Compound & Symmetry & Case & Functional & Remark & Result \\
\hline
ZrWTe & P4/nmm & - & r2SCAN+rVV10 & - & mass density 10.15 g/cm3; cohesive energy Ec 5.98 eV/atom; electronic density of states at the Fermi level N(EF) 0.283 per eV per atom \\
Mn1 Np2 O6 & Immm, #71 & - & r2SCAN+U & - & mass density 9.40 g/cm3; energy relative to competing phases 91 meV atom⁻¹ \\
Dy1 Lu1 S3 & R3, #146 & gap: HSE06, wavelength: 589, thickness: 500 & an independent-particle absorption spectrum (PBE, shifted to HSE06's gap) & 4f levels left out & computed absorption onset relative to the band gap 0.45 eV; difference in optical absorption threshold between polarizations 0.03 eV; abs. coeff. (589 nm) 0.00 per μm; maximum theoretical power conversion efficiency (PCE) of a solar absorber layer 500 nm thick 1.0 %; index of refraction at 589 nm 2.55; refractive-index anisotropy at 589 nm 0.071 \\
H1 O2 Rh1 & P212121, #19 & - & r2SCAN+rVV10 & - & magnetic moment 0.00 μ_B/atom \\
Ca1 Eu4 F10 & Immm, #71 & - & r2SCAN meta-GGA & the magnetic order is undecided & largest atom-resolved magnetic moment 6.77 Bohr magnetons; μ_0M_s 1.38 T; energy of the lowest non-ferromagnetic order relative to the ferromagnetic state 0.0 meV per magnetic atom \\
Ba2VCl6 & Fm-3m & - & DFT (PBE) & - & computed bandgap energy 1.05 eV \\
TlBiTe2 & P-3m1 & - & r2SCAN+rVV10 & - & magnetic moment 0.00 μ_B/atom \\
Cd1 K2 Te2 & Ibam, #72 & - & DFT (PBE) & - & mass density 3.73 g/cm3; energy relative to competing phases -27 meV atom⁻¹; cohesive energy Ec 2.34 eV/atom \\